First-principles data

The band of the bend of OH bonded to Si (the lower in wavenumber of 2 such; one mode per cell) at the reacting site after the step O-SiH2I* + H2O → O-SiH2(OH)* + HI (earlier: SiH2I2 binds at O-H and loses I as HI) on OH-terminated α-cristobalite SiO2(101) with 4.9 single Si-OH groups per nm² (1.6 nm² cell) was studied in rev-vdW-DF2 (remark: not checked against measurements; the product may have lower forms), where its per-cell infrared absorption intensity for light polarized normal to the surface equals 18 km/mol.

The band of the bend of CH bonded to two C and Ru (the 4th highest in wavenumber of 4 such; 6 modes per cell) at the reacting site after the step O-H* + Ru(EtCp)(dmpd) → O-Ru(EtCp)* + Hdmpd (dmpd = 2,4-dimethylpentadienyl) on hydroxylated monoclinic HfO2(-111) with terminal and bridging OH densities of 2.3 and 2.3 nm⁻² respectively (1.3 nm² cell) was studied in DFT (PBEsol) (remark: not checked against measurements; the product may have lower forms), where its per-cell infrared absorption intensity for light polarized normal to the surface equals 18 km/mol.